Ir₂Te₃ (space group Pbcn, orthorhombic), 193Ir Mössbauer parameters; r2SCAN meta-GGA; chemical isomer shift of Ir relative to iridium metal -0.66 mm/s
Ni₁₄TaTi (space group P4/mmm, tetragonal); r2SCAN meta-GGA; E_form -0.17 eV/atom
CaAg2Ga4 (space group C2/m); r2SCAN meta-GGA; E_form -0.19 eV/atom
CrCaLiF₆ (space group P312, trigonal); r2SCAN+U; volume per atom 12.2 Å³ per atom
Zn₉AgMn₂ (space group P4/mmm, tetragonal); r2SCAN meta-GGA (remark: metallic, and in good metals electrons carry most of the heat); K/G 2.14; longitudinal sound velocity vL 4.48 km/s; transverse sound velocity 2.40 km/s; Debye sound velocity vD 2.68 km/s; Debye characteristic temperature 330 K; minimum lattice contribution to the thermal conductivity 0.88 W/m-K
SnO₂ (space group I4/m, tetragonal); r2SCAN meta-GGA; single-crystal elastic constant C16 -6.1 GPa
AgSCl (space group Cm, monoclinic); r2SCAN+rVV10; volume per atom 22.7 Å³ per atom
Au₅Sr₄Ge₂ (space group P2/m, monoclinic); r2SCAN meta-GGA; hyperbolic bandwidth 0.45 eV; average interband ε₂ between 800 and 2500 nm 29
Na₂RbSbS₄ (space group I-42m, tetragonal); r2SCAN+rVV10; shortest Sb–S bond length 2.34 Å; shortest Na–S bond length 2.76 Å; shortest Rb–S bond length 3.44 Å
SnS (space group P4/nmm, tetragonal); r2SCAN with spin–orbit coupling; valence-band spin splitting 0.00 meV; k-linear spin-splitting coefficient of the valence band 0.00 eV Å; spin-splitting energy ΔE (CB) 0.00 meV; spin-splitting coefficient α for conduction electrons 0.00 eV Å
Lu2V2O7 (space group P1); r2SCAN+U; hole mass mh at 6 degrees from [10−1] 1.4 mₑ; mh* (9° from b*) 4.8 mₑ; hole mass mh at 19 degrees from [101] 11 mₑ
Tl₂TeOF₄ (space group Cmcm, orthorhombic); r2SCAN+rVV10 shifted to the HSE06 gap; zero-frequency electronic refractive index 1.92; ε∞ 3.68; 589 nm refractive index 1.97; long-wavelength Δn 0.031; birefringence at 589 nm 0.038; Abbe number 25
Bi₂NaCl₇ (space group P-1, triclinic); r2SCAN+rVV10; shortest Bi–Cl bond length 2.59 Å; shortest Na–Cl bond length 2.87 Å
GaTb₄SbS₉ (space group Aea2, orthorhombic); r2SCAN shifted to the HSE06 gap (remark: 4f levels left out); direct absorption onset at α = 1 μm⁻¹ 3.19 eV; theoretical absorption edge offset above Eg 0.06 eV; direct absorption onset at α = 10 μm⁻¹ 3.37 eV; direct absorption coefficient at 589 nm 0.00 per μm; ideal PCE at 0.5 μm absorber thickness (direct transitions only) 2.9 %
La3AuSnSe7 (space group P63); r2SCAN+rVV10; electric field gradient (EFG) Vzz at lanthanum nuclei 6.63 ×10²¹ V/m²; EFG asymmetry (La) 0.99; La NQCC (absolute value) 33.0 MHz; frequency of the uppermost La NQR line 6.33 MHz; electric field gradient (EFG) Vzz at tin nuclei -3.24 ×10²¹ V/m²; EFG asymmetry (Sn) 0.00
Pt5Zn3 (space group Cmmm); r2SCAN meta-GGA; single-crystal elastic constant C11 259 GPa; single-crystal elastic constant C12 189 GPa; single-crystal elastic constant C13 179 GPa; single-crystal elastic constant C22 288 GPa; single-crystal elastic constant C23 180 GPa; single-crystal elastic constant C33 282 GPa
NiPt3O8 (space group R-3m); r2SCAN+rVV10; shortest Ni–O bond length 1.91 Å; shortest Pt–O bond length 2.01 Å
Al₄Y₃Si₆ (space group P-3m1, trigonal); r2SCAN meta-GGA; Re εr at 633 nm wavelength 6.7; imaginary part of the dielectric function at 633 nm 20
AlGaTeO₆ (space group P4₂nm, tetragonal); HSE06 hybrid DFT; theoretical Eg (direct) 3.69 eV; theoretical Eg^SOC 3.70 eV; theoretical minimum direct band gap with spin-orbit coupling 3.70 eV
Ga₇Pd₅Y (space group Imm2, orthorhombic); r2SCAN meta-GGA; unscreened free-carrier plasma energy ħω_p 3.25 eV; lowest principal unscreened plasma frequency 2.42 eV; lowest plasmon energy 14.65 eV; localised surface plasmon Q factor (−ε1/ε2) for 633 nm light 0.28; fraction of incident sunlight absorbed by an opaque specimen 38 %; visible light transmittance of a 10 nm film 28 %
Ni₉CaSi₃ (space group C2/m, monoclinic); r2SCAN meta-GGA; ωp 3.08 eV; rms band velocity at the Fermi level 2.81 ×10⁵ m/s; electrical resistivity times electron MFP 15.8 ×10⁻¹⁶ Ω m²; ħω_p,min 2.69 eV; maximum Drude plasma frequency 3.35 eV; ρλ along the most favorable axis 14.1 ×10⁻¹⁶ Ω m²
CdSb2F8 (space group C2/m); r2SCAN+rVV10; average net Bader charge per Cd atom 1.55 e; average net Bader charge per Sb atom 2.26 e; average net Bader charge per F atom -0.76 e
Sn₂Ru₃S₂ (space group R-3m, rhombohedral); r2SCAN meta-GGA; Ru 4d PDOS per atom integrated over occupied states 7.3; Ru 4d-band center vs. EF (occupied states) -2.43 eV; Sn 5s PDOS per atom integrated over occupied states 1.4; Sn 5s-band center vs. EF (occupied states) -7.63 eV; Sn 5p PDOS per atom integrated over occupied states 2.3; Sn 5p-band center vs. EF (occupied states) -3.50 eV
GaPdSc (space group Pnma, orthorhombic); r2SCAN meta-GGA; hyperbolic bandwidth 0.00 eV; average interband ε₂ between 800 and 2500 nm 28
PbFCl-type CaHCl; HSE06 hybrid DFT; theoretical bandgap 4.97 eV
Rh₁₃Mn₃ (space group Amm2, orthorhombic); r2SCAN meta-GGA; density of states at the Fermi energy 1.19 per eV per atom
Al₃CuCa₃Si₂ (space group P-62m, hexagonal); r2SCAN meta-GGA; electric field gradient (EFG) Vzz at calcium nuclei -0.81 ×10²¹ V/m²; EFG asymmetry (Ca) 0.82; Ca NQCC (absolute value) 0.795 MHz; frequency of the uppermost Ca NQR line 0.158 MHz; electric field gradient (EFG) Vzz at copper nuclei 1.69 ×10²¹ V/m²; EFG asymmetry (Cu) 0.00
Sn₃Gd₅O (space group P6₃/mcm, hexagonal); r2SCAN meta-GGA; density of states at the Fermi energy 0.32 per eV per atom
green phase CuTm₂BaO₅; r2SCAN+U; shortest Cu–O bond length 1.97 Å; shortest Tm–O bond length 2.22 Å; shortest Ba–O bond length 2.61 Å
CeSbOSe₂ (space group P2₁/m, monoclinic); r2SCAN meta-GGA; shortest Ce–O bond length 2.36 Å; shortest Sb–Se bond length 2.58 Å
Ca2NiAsN (space group P4/mmm); r2SCAN meta-GGA; Bader volume averaged over Ca sites 13.3 Å^3; Bader volume averaged over Ni sites 16.5 Å^3; Bader volume averaged over As sites 34.0 Å^3; Bader volume averaged over N sites 13.9 Å^3
PtPdYSi₂ (space group P4/nmm, tetragonal); r2SCAN meta-GGA; ωp 5.01 eV; rms band velocity at the Fermi level 6.22 ×10⁵ m/s; electrical resistivity times electron MFP 12.7 ×10⁻¹⁶ Ω m²; ħω_p,min 3.73 eV; maximum Drude plasma frequency 5.54 eV; ρλ along the most favorable axis 10.6 ×10⁻¹⁶ Ω m²